DFT results

According to r2SCAN ΔSCF on HSE06 geometries, a Si atom (bonded to 3 Si at 2.39 to 2.44 Å; 0.0 Å from the defect's centre; 0.5 Å into the Si from the interface) at a Si dangling bond (backed by three Si, a model of the Pb1 centre) (charge -1; 0.5 Å into the Si from the interface) in a stack of Si(001)–SiO2 interface model 4 (remark: atoms' shifts narrowly missed their lab check; one small model of the interface; the frozen core made Si's shifts 12% too large in test molecules) has a core-level Si 2p binding-energy shift (relative to the mean line inside the Si without the defect) of -1.33 eV.